Calculated properties

According to one-shot HSE06 on r2SCAN+rVV10 orbitals and geometries, a free-standing (001) film of 4 cation layers cut from polar orthorhombic (Pca21) HfO2 (polar axis c, with 2 H2O taken up on each face and 1 × (H⁺ taken off on the positive face and H⁺ added on the negative face) per 26 Å² cell) (remark: not checked against measurements; sensitive to the arrangement of H; the k-mesh can miss a band edge) has an ionisation energy (polarization's positive face) of 6.79 eV, an ionisation energy (polarization's negative face) of 6.23 eV, an electron affinity (polarization's positive face) of 1.22 eV, an electron affinity (polarization's negative face) of 0.65 eV and a computed band gap (counting any surface states) of 5.58 eV.
According to HSE06-D3(BJ)//r2SCAN+rVV10, the reaction P (adatom) + As (top layer) → P (top layer) + As (adatom) (an adatom's exchange into the top layer) on clean AlAs (110) (cell cross-section 1.36 nm² parallel to the surface) (remark: not checked against measurements; a lower path may exist) has an activation barrier of 0.70 eV and a reverse barrier of 0.77 eV.